r2SCAN predicts that the (010) facet of monoclinic scandium(III) sulfide (C2/c) (5.4 Å thick film) has a surface energy of 0.58 J/m².
PET-MAD-S 1.6 (machine-learned potential) gives the (001) surface of Zr4N5 (C2/m) (20.4 Å film) a surface energy of 1.45 J/m².
MACE-MPA-0 (machine-learned potential) predicts that the (100) facet of tetragonal CaIrSn (P4/nmm) (4.4 Å thick film) has a surface energy of 0.78 J/m².
MACE-MPA-0 (machine-learned potential) gives the (101) facet of tetragonal Ti₄CuBi₂ (I4/mcm) (10.9 Å thick film) a surface energy of 1.27 J/m².